HSE06 on r2SCAN geometries predicts that an O atom (bonded to 1 In and 2 Ga; to 1 In, 2 Ga and 1 Zn without the defect; 2.48 Å from the defect) at an O vacancy (charge +2; the missing O was bonded to 2 In, 1 Ga and 1 Zn; nearest metals Zn at 2.5 Å, In at 2.5 Å, Ga at 2.7 Å, In at 2.8 Å and Zn at 3.1 Å) in InGaZnO4 in the amorphous state (remark: such values missed their lab check; a learned potential made the glass) has a C_Q(¹⁷O) of 6.40 MHz.